crystal & space group & case & functional & remark & result \\
\hline
β-Si3N4 & P63/m & Pd on Si's site, net spin 2 μB at charge -2 and 1 μB at charge -3 & HISS & - & ΔQ in the one-dimensional configuration coordinate diagram (-2/-3) 3.73 amu^½ Å; maximum atomic displacement between charge states -2 and -3 0.32 Å \\
4H-SiC & P63mc & vacancy of C next to a vacancy of C, on the quasi-cubic site of C and the quasi-cubic site of C, net spin 1 μB at charge -1 and 0 μB at charge -2 & DFT (r2SCAN) & - & ΔQ in the one-dimensional configuration coordinate diagram (-1/-2) 1.91 amu^½ Å; maximum atomic displacement between charge states -1 and -2 0.24 Å \\
alpha-quartz SiO2 & P3221 & Hf on Si's site next to a vacancy of O, net spin 0 μB at charge 0 and 1 μB at charge -1 & DD-r²SCAN & the same atoms are lower as another defect & ΔQ in the one-dimensional configuration coordinate diagram (0/-1) 2.34 amu^½ Å; maximum atomic displacement between charge states 0 and -1 0.20 Å \\
baddeleyite-type HfO2 & - & Fe_Hf defect, total spin moment of 5 μB in the -1 charge state and 4 μB in the -2 charge state & DD-r²SCAN & - & ΔQ in the one-dimensional configuration coordinate diagram (-1/-2) 1.60 amu^½ Å; maximum atomic displacement between charge states -1 and -2 0.15 Å \\
monoclinic ZnGaInO4 & P2/m & H_i–W_In center, cation-ordered model, 6-fold O-coordinated In site, mean neighbour distance 2.19 Å, spin moment 1 μB at charge +3 and 2 μB at charge +2 & HISS & the pair isn't bound at some charges & ΔQ in the one-dimensional configuration coordinate diagram (+3/+2) 1.96 amu^½ Å; maximum atomic displacement between charge states +3 and +2 0.09 Å \\
wurtzite GaN & P63mc & Ge on N's site, net spin 0 μB at charge +5 and 1 μB at charge +4, in a metastable form at charge +5 & hybrid DFT (HSE06) & it has rearranged away from the named sites; the same atoms are lower as another defect; one charge is never the lowest (negative U); an unsure charge correction; one charge would lose its carrier to a band & ΔQ in the one-dimensional configuration coordinate diagram (+5/+4) 2.54 amu^½ Å; maximum atomic displacement between charge states +5 and +4 0.19 Å \\
zinc blende SiGe & - & interstitial vanadium, ordered compound, not a random alloy, M_tot(q = +2) = 3 μB, M_tot(q = +1) = 4 μB & DFT (r2SCAN) & - & ΔQ in the one-dimensional configuration coordinate diagram (+2/+1) 0.44 amu^½ Å; maximum atomic displacement between charge states +2 and +1 0.01 Å \\
O-vacancy defect near the interface of an amorphous HfO2 film on amorphous In2O3 & - & mixed Hf/In coordination (2 Hf, 2 In), 0.3 Å inside a-In2O3 from interface 2 & hybrid DFT (HSE06) & one site in one model; one charge is only metastable; the defect moves or rebonds away from this site; not converged with the cell's size; a lower structure may be missing; this method missed its lab check; includes rebonding & ΔQ = (Σ m_i ΔR_i²)^½ between charge states +2 and 0 21.7 amu^½ Å \\